NH$_{2}$/NH-terminated amorphous Si$_{3}$N$_{4}$ (4.3 NH$_{2}$/nm², 4.3 NH/nm²), reaction Ru(tmm)(CO)3 → Ru(tmm)(CO)2* + CO (Ru(tmm)(CO)3 = tricarbonyl(trimethylenemethane)ruthenium) at a full inhibitor layer of methanesulfonic acid (bound by MeSO3H + NH2* → CH3SO3* + NH3; 3.4 per nm²), A = 1.16 nm² per cell by optB88-vdW//r²SCAN+rVV10 (remark: not checked against measurements; from a constrained structure, not a true saddle; its edge-sharing tetrahedra may be unusually reactive; one patch of a glass that a learned potential made; the slab has a lower form) → saddle-point energy relative to the isolated reactants 3.17 eV, E$_{a}$ from the adsorbed state 3.98 eV, change in transition-state energy on inhibition, inhibited minus uninhibited, most favourable site on each surface 2.46 eV
gaseous HfCl3(OPh), name: trichloro(phenoxo)hafnium by ωB97X-D3(BJ) → zero-point energy correction 2.697 eV
CHNH* dissociation to CNH* + H* on the CoSi(100) surface exposing both Co and Si by rev-vdW-DF2 → TS C···H distance (bond cleavage) 1.54 Å, transition-state imaginary-mode wavenumber with immobile slab atoms, sign dropped 538 cm-1, transition-state net Bader charge of the adsorbate -0.17 e, ZPE difference between transition state and initial state -0.19 eV
an isolated pair of neutral Kr and Hf atoms, lowest electronic state found, classical scattering by the repulsive part of the potential, by centre-of-mass energy by scalar-relativistic CCSD(T) (remark: not checked against measurements) → σ$_{m}$ at 100 eV 5.14 Å², σ$_{m}$ at 300 eV 3.19 Å², σ$_{m}$ at 1000 eV 1.77 Å²
bare Ru(0001) surface, tetrakis(dimethylamido)hafnium adsorbed on a full inhibitor layer of benzotriazole (bound by benzotriazole → C6H5N3*; 1.9 per nm²), in-plane cell area 1.57 nm², pressure of the gas 10 Pa by transition-state theory on rev-vdW-DF2//r²SCAN+rVV10 (remark: not checked against measurements; with estimated vibrations) → base-10 logarithm of the equilibrium fractional coverage of the intact adsorbate at 250 °C, without reactions -9.3
Fe(110) substrate with a pseudomorphic Co coating by PBEsol (remark: the same calculation in r2SCAN+rVV10 missed its lab check on wetting) → layer 1 addition energy per atom, relative to the equilibrium bulk metal (negative: wets) -0.07 eV, Δγ for the first monolayer, bulk-metal reference -0.19 J m⁻², first-layer binding energy per atom with respect to isolated gas-phase atoms (positive if bound) 5.89 eV, energy cost per atom of placing the first monolayer in the second layer, with the substrate's top layer above it 0.08 eV
GeAsSe (Pnna), B on Se's site by DD-RSH-CAM (remark: a charge may not be stable) → transition level (1-/3-) above E$_{v}$ 2.27 eV, transition level (1-/3-) below E$_{c}$ 0.21 eV
Ti (P6$_{3}$/mmc), interstitial C diffusion, highest-energy TS for 3D migration, C neighbors: 6 Ti by r2SCAN (remark: rough, from a coarse k-mesh) → relaxation volume 7.9 Å3
layered hexagonal Al$_{0.67}$Sc$_{0.33}$N with Ti donors on 6.25% of the cation sublattice and compensating metal-site vacancies on 2.08% of it, flat layers imposed, cell and ions relaxed to zero stress, single Al$_{28}$Sc$_{16}$Ti$_{3}$N$_{48}$ SQS cell by r2SCAN (remark: not checked against measurements) → a 3.451 Å, unit-cell dimension along the c axis 4.295 Å
cyclo[CH(CH$_{2}$CH$_{3}$)CH$_{2}$CH$_{2}$CH$_{2}$CH$_{2}$](ads) on Mo(110) by rev-vdW-DF2 → longest C-C bond length in the adsorbate 1.54 Å
an isolated pair of neutral Ca and Mo atoms, lowest electronic state found, the interaction energy over the bare nuclei's repulsion by scalar-relativistic r²SCAN (remark: not checked against measurements) → V(r)/[Z₁Z₂e²/(4πε₀r)] at a separation of 0.6 Å 0.0424, V(r)/[Z₁Z₂e²/(4πε₀r)] at a separation of 0.7 Å 0.0299, V(r)/[Z₁Z₂e²/(4πε₀r)] at a separation of 0.8 Å 0.0206, V(r)/[Z₁Z₂e²/(4πε₀r)] at a separation of 0.9 Å 0.0141, V(r)/[Z₁Z₂e²/(4πε₀r)] at a separation of 1 Å 0.00992, V(r)/[Z₁Z₂e²/(4πε₀r)] at a separation of 1.1 Å 0.00701
amorphous In-Ga-Zn oxide (In:Ga:Zn = 2:2:1), Ga atom (neighbours O at 1.83, 1.86, 1.91, 1.94 and 2.19 Å; nearest metal Ga at 2.86 Å), defect-free, quenched sample 4 by r2SCAN (remark: not checked against measurements; a learned potential made the glass) → initial-state gallium 1s core-electron binding energy minus its mean value in the film without defects -0.18 eV